Computed values

At the DFT-HSE06 level, the O_N–Mg_Si complex in β-Si3N4 in P6_3/m (charge 0, spin 1/2, on the N site with 3 Si at a mean 1.74 Å, about C1 symmetry, nucleus: N with 3 Si at 1.74 to 1.76 Å, 2.79 Å from the atom with the most spin) shows a ¹⁴N principal hyperfine coupling constant (smallest in magnitude) of 2.43 MHz, a ¹⁴N A-tensor eigenvalue of intermediate magnitude of 2.44 MHz, a largest-magnitude principal component of the nitrogen-14 hyperfine interaction of 16.1 MHz and a core contribution to A_iso(¹⁴N) of -4.38 MHz.
According to DFT-HSE06, the Va_N–Va_B complex in c-BN (charge +1, spin 1/2, about Cs symmetry, nucleus: N with 4 B at 1.56 to 1.59 Å, 2.45 Å from the atom with the most spin) has a ¹⁴N principal hyperfine coupling constant (smallest in magnitude) of 4.68 MHz, a ¹⁴N A-tensor eigenvalue of intermediate magnitude of 4.77 MHz, a largest-magnitude principal component of the nitrogen-14 hyperfine interaction of 11.8 MHz and a core contribution to A_iso(¹⁴N) of -2.15 MHz.
At the DFT-HSE06 level, the Va_N–Va_Al complex in wurtzite AlN in P6_3mc (charge +1, spin 1/2, about C1 symmetry, nucleus: N with 3 Al at 1.79 to 1.82 Å, 3.4 Å from the atom with the most spin) shows a ¹⁴N principal hyperfine coupling constant (smallest in magnitude) of 1.76 MHz, a ¹⁴N A-tensor eigenvalue of intermediate magnitude of 1.82 MHz, a largest-magnitude principal component of the nitrogen-14 hyperfine interaction of 9.46 MHz and a core contribution to A_iso(¹⁴N) of -2.47 MHz.
According to DFT-HSE06, the Fe_i defect in wurtzite GaN in P6_3mc (charge +3, spin 5/2, about C3v symmetry, nucleus: N with 1 Fe at 1.94 Å and 4 Ga at 2.05 to 2.15 Å, 1.94 Å from the atom with the most spin, mean of 3 alike) has a ¹⁴N principal hyperfine coupling constant (smallest in magnitude) of 4.93 MHz, a ¹⁴N A-tensor eigenvalue of intermediate magnitude of 5.50 MHz, a largest-magnitude principal component of the nitrogen-14 hyperfine interaction of 5.94 MHz and a core contribution to A_iso(¹⁴N) of -2.52 MHz.
According to DFT-HSE06, the B_Si defect in sinoite (Si2N2O) (charge +1, spin 1, about C1 symmetry, nucleus: N with 1 B at 1.65 Å and 2 Si at 1.80 to 1.82 Å, 2.66 Å from the atom with the most spin) has a ¹⁴N principal hyperfine coupling constant (smallest in magnitude) of -4.25 MHz, a ¹⁴N A-tensor eigenvalue of intermediate magnitude of -4.43 MHz, a largest-magnitude principal component of the nitrogen-14 hyperfine interaction of 51.5 MHz and a core contribution to A_iso(¹⁴N) of -18.7 MHz.
According to DFT-HSE06, C on O's site next to N on O's site in α-Al2O3 in R-3c (charge +2, spin 1/2, about C1 symmetry, nucleus: N with 1 C at 1.41 Å and 4 Al at 1.92 to 2.25 Å, part of the defect, 1.41 Å from the atom with the most spin) has a ¹⁴N principal hyperfine coupling constant (smallest in magnitude) of -5.87 MHz, a ¹⁴N A-tensor eigenvalue of intermediate magnitude of -6.23 MHz, a largest-magnitude principal component of the nitrogen-14 hyperfine interaction of 17.2 MHz and a core contribution to A_iso(¹⁴N) of -6.84 MHz.